First-principles data

According to HSE06 on r2SCAN+rVV10 geometries, layered hexagonal (held flat) AlN with In on 8.33% of the cation sites and Lu on 8.33% of the cation sites (stress-free, one quasi-random Al40In4Lu4N48 cell) (remark: this method missed its lab check) has a computed electronic band gap (counting any defect levels) of 3.66 eV.
According to HSE06 on r2SCAN+rVV10 geometries, rs-ZnO with 4.17 cation% Co (zero pressure, one Zn46Co2O48 SQS) (remark: this method missed its lab check) has a computed electronic band gap (counting any defect levels) of 2.50 eV.
According to HSE06 on r2SCAN+rVV10 geometries, GaN in the flat-layer P6_3/mmc-type hexagonal structure (planarity imposed), with Ca on 16.7% and Zr on 16.7% of cation sites (wz (0001) in-plane lattice, ε∥ = 0%, 1 SQS, Ga32Ca8Zr8N48) (remark: this method missed its lab check) has a computed electronic band gap (counting any defect levels) of 2.75 eV.
According to r2SCAN+rVV10, antipolar orthorhombic (Pbca) HfO2 co-doped with 6.25 cat.% Al and 6.25 cat.% Ta (film constrained in plane to the (001) net of the polar phase, biaxially strained by 0%, own lowest-energy orientation, alloy modeled by one Hf28Al2Ta2O64 SQS) (remark: not checked against measurements) has a computed electronic band gap (counting any defect levels) of 4.16 eV.